Calculated properties

VO3 (threefold site) adjacent to Si in ZrO2 with Δμ(O) = −3 eV by our DFT code (r2SCAN, Freysoldt) => photoionization energy of the first trapped electron 1.75 eV, U_eff -0.0120 eV, Eb 0.860 eV
1.5-µm-thick Al4AsSb3 layer doped at 1 × 10¹⁵ cm⁻³ by VASP (PBE) => breakdown voltage 44.2 V, log10 of the tunneling current density at breakdown -15 A/cm², v_drift of electrons at breakdown 0.571 10⁷ cm/s, field for a hole ionization rate of 10⁴ cm⁻¹ 0.365 MV/cm
Cu Σ5(210) grain boundary co-doped with B and Ta by PBE => grain boundary segregation energy -1.62 eV per solute, grain boundary embrittling potency -0.654 eV per solute, energy of segregation of the least tightly bound solute -1.92 eV, GB excess volume 0.945 Å
TiC on 1.8 nm HfO2 and 0.74 nm SiO2, cap plane with 2 Sc, oxygen plane with 3 N by PBEsol interface lineup with HSE06 oxide band edges => metal gate EWF 4.59 eV
KRhS2 (space group R-3m, no. 166) by HSE06 => calculated lowest direct bandgap 2.43 eV
AgAlGeSe4 (space group I-4, no. 82) by r2SCAN+rVV10 => formation energy -0.54 eV per atom
Cs2AgInCl6 double perovskite (space group Fm-3m, no. 225) by HSE06 => calculated lowest direct bandgap 2.37 eV
Rb2SrCl4 (space group I-42d, no. 122) by HSE06 => calculated band-gap energy 6.29 eV
Pb2(BO3)I (space group P321, no. 150), (0001) facet by HSE06, with the vacuum from r2SCAN+rVV10 => HSE06 ionization potential 6.86 eV, depth of the HSE06 conduction band edge below the vacuum level at the most stable surface 2.99 eV
zircon-type DyVO4 by PBEsol => area-weighted mean surface energy from the Wulff construction 0.71 J m⁻², area fraction of the dominant facet family in the Wulff shape 67 %, flatness of the equilibrium crystal shape 1, elongation of the equilibrium crystal shape 1.84, particle sphericity from the Wulff construction 0.83, energy of formation for a particle 5 nanometres in size -3.019 eV per atom
MgO: MgO with 2 B, 1 C and 2 O added, and 2 Mg removed, structure 004ffe by r2SCAN => energy relative to the starting structure -0.07 eV
CsHf3SnSb4 (space group P6/mmm, no. 191), (0001) facet, same facet, different termination by r2SCAN+rVV10 => surface energy 0.31 J m⁻²
Hg2GeO4 (space group Fddd, no. 70) by r2SCAN+rVV10 => calculated band-gap energy 1.38 eV
ordered BSe0.5S0.5 (space group R3m, no. 160) by rev-vdW-DF2 => calculated band-gap energy 1.81 eV
Pb(AsF6)F3 (space group C2/c, no. 15) by an optimally tuned hybrid (PBE-based, with a spin-orbit correction) => calculated direct–fundamental bandgap difference (optimally tuned hybrid functional) 0.03 eV
Rb2LiPS4 (space group P42/nnm) by r2SCAN+rVV10 => net magnetic moment μ 0.00 Bohr magnetons per atom